DFT results

r2SCAN+rVV10 run on Au2Bi2K3Rb (Pm) finished: ΔHf = -0.5 eV per atom
r2SCAN+rVV10 run on HoPr2Rb3Te6 (C2/m) finished: ΔHf = -1.7 eV per atom
r2SCAN+rVV10 run on Cs2(OH)Br (P21/m) finished: ΔHf = -1.7 eV per atom
r2SCAN+rVV10 run on Ba3Br8Eu (I4/mmm) finished: ΔHf = -2.5 eV per atom
r2SCAN run on Hf3Fe2In (P4/mmm) finished: ΔHf = -0.2 eV per atom
r2SCAN+rVV10 run on RbBiSeS (R3m) finished: ΔHf = -0.9 eV per atom
r2SCAN run on FePdPt (C2/c) finished: ΔHf = -0.2 eV per atom
r2SCAN run on Hf2Fe3Si (P63/mmc) finished: ΔHf = -0.5 eV per atom
r2SCAN run on Ca3MgPd2 (Immm) finished: ΔHf = -0.5 eV per atom
r2SCAN run on Al2As2O9Rb2 (P-1) finished: ΔHf = -2.2 eV per atom
r2SCAN+rVV10 run on FrRbCu2Te2 (Cm) finished: ΔHf = -0.7 eV per atom
r2SCAN run on In2K2O6Pt (C2/m) finished: ΔHf = -1.6 eV per atom
r2SCAN+rVV10 run on Cs2PtS4V (Fddd) finished: ΔHf = -1.1 eV per atom
r2SCAN run on In4Pd4Sr3 (Immm) finished: ΔHf = -0.7 eV per atom
r2SCAN run on Cd2NdPd (Cmcm) finished: ΔHf = -0.6 eV per atom
r2SCAN run on AsK2Li4Sb (Pmm2) finished: ΔHf = -0.7 eV per atom
r2SCAN+U+rVV10 run on CsFe2I8Rb (C2/m) finished: ΔHf = -0.8 eV per atom
r2SCAN+rVV10 run on ClIrS (P3m1) finished: ΔHf = -0.6 eV per atom
r2SCAN run on CuF6Zn2 (P42/mnm) finished: ΔHf = -2.3 eV per atom
r2SCAN+rVV10 run on KLaMgS3 (Pnma) finished: ΔHf = -2.0 eV per atom
r2SCAN run on ordered Sr0.25Ca0.75Pd (P4/mmm) finished: ΔHf = -0.6 eV per atom
r2SCAN run on La3Ni3Zn (Cmcm) finished: ΔHf = -0.3 eV per atom
r2SCAN run on Ce2WMoN6 (P21/c) finished: ΔHf = -1.2 eV per atom
r2SCAN run on Ca2NPdRu (P4/mmm) finished: ΔHf = -0.6 eV per atom
r2SCAN+rVV10 run on Ge2La6SSe3 (C2/m) finished: ΔHf = -1.9 eV per atom
r2SCAN run on Fe2Ni9Pd (P4/mmm) finished: ΔHf = -0.1 eV per atom
r2SCAN+U run on Ba2CuH6O6 (P21/c) finished: ΔHf = -1.7 eV per atom
r2SCAN run on PdSc6Zn3 (P21/m) finished: ΔHf = -0.4 eV per atom
r2SCAN+U+rVV10 run on Br6MnZr (P-31c) finished: ΔHf = -1.5 eV per atom
r2SCAN run on SrAu2Sn3 (C2/m) finished: ΔHf = -0.4 eV per atom
r2SCAN+rVV10 run on BaHoAuTe3 (Cmcm) finished: ΔHf = -1.4 eV per atom
r2SCAN run on Ag3MgSn2 (Cmcm) finished: ΔHf = 0.0 eV per atom